{"formula": "intermetallic Eu3Ag2", "sg": "P4/mbm", "xc": "r²SCAN", "magnetic moment [μB/atom]": 4.5}
{"formula": "Y2Pt6Sn", "sg": "C2/m", "xc": "r²SCAN", "unscreened plasma energy of free electrons [eV]": 3.49, "least unscreened plasma energy over polarisations [eV]": 3.18, "lowest plasmon [eV]": 12.43, "plasmonic quality −ε1/ε2 at 633 nm": 0.01, "sunlight absorbed by an opaque piece [%]": 41, "daylight through a 10 nm film [%]": 21}
{"formula": "FeB-type zirconium monogermanide", "xc": "r²SCAN", "bulk modulus [GPa]": 132}
{"formula": "TiVF6 (titanium vanadium fluoride)", "sg": "R-3", "xc": "HSE06", "sizes of the largest moments within atomic spheres (V) [μB]": 2.16, "sizes of the largest moments within atomic spheres (Ti) [μB]": 0.13}
{"formula": "Mg5CoO6 (magnesium cobalt oxide)", "sg": "C2/m", "xc": "r²SCAN+U", "elastic constant (C11) [GPa]": 347, "elastic constant (C12) [GPa]": 91.0, "elastic constant (C13) [GPa]": 75.6, "elastic constant (C22) [GPa]": 346, "elastic constant (C23) [GPa]": 76.3, "elastic constant (C33) [GPa]": 360}
{"formula": "Sr2ZnRhO6 (strontium zinc rhodium oxide)", "sg": "I4/m", "xc": "r²SCAN", "elastic constant (C11) [GPa]": 226, "elastic constant (C12) [GPa]": 87.8, "elastic constant (C13) [GPa]": 121, "elastic constant (C33) [GPa]": 206, "elastic constant (C44) [GPa]": 23.3, "elastic constant (C66) [GPa]": 56.2}
{"formula": "CoRh4Pt", "sg": "P4/mmm", "xc": "r²SCAN", "permittivity at 633 nm (ε1)": -27, "permittivity at 633 nm (ε2)": 31}
{"formula": "Ag4Cl6F", "sg": "C2", "xc": "r²SCAN+rVV10", "volume [Å³/atom]": 23}
{"formula": "CaSi2O5", "sg": "P-1", "xc": "r²SCAN", "electron effective mass [m_e]": 0.48}
{"formula": "Mn2FeGe5 (manganese iron germanide)", "sg": "P-4n2", "xc": "r²SCAN", "volume [Å³/atom]": 14}
{"formula": "Fr2KCrCl6 (francium potassium chromium chloride)", "sg": "Fm-3m", "xc": "HSE06", "calculated band gap [eV]": 4.2}
{"formula": "La5Pt2N2", "sg": "Ima2", "xc": "r²SCAN+rVV10", "plasma frequency [eV]": 1.93, "rms Fermi velocity [×10⁵ m/s]": 2.31, "resistivity times mean free path [×10⁻¹⁶ Ω m²]": 33.9, "lowest plasma frequency [eV]": 1.42, "highest plasma frequency [eV]": 2.42, "resistivity times mean free path along best axis [×10⁻¹⁶ Ω m²]": 23.0}
{"formula": "TlAgPuBr5 (thallium silver plutonium bromide)", "sg": "C2/c", "xc": "r²SCAN+U", "magnetisation [T]": 0.20}
{"formula": "intermetallic TaCo4Ir", "sg": "F-43m", "xc": "r²SCAN", "magnetisation [T]": 1.18, "spin polarisation at Fermi level [%]": -53}
{"formula": "ordered Cs0.5K1.5ZnH4", "sg": "P-3m1", "xc": "HSE06", "calculated least direct gap [eV]": 3.81, "calculated band gap with spin-orbit coupling [eV]": 3.81}
{"formula": "intermetallic CeRu4Sn6", "sg": "I-42m", "xc": "r²SCAN", "field gradient Vzz (Ru) [×10²¹ V/m²]": 4.92, "field gradient's asymmetry (Ru)": 0.00, "quadrupole coupling size (Ru) [MHz]": 54.7, "highest NQR line (Ru) [MHz]": 16.4}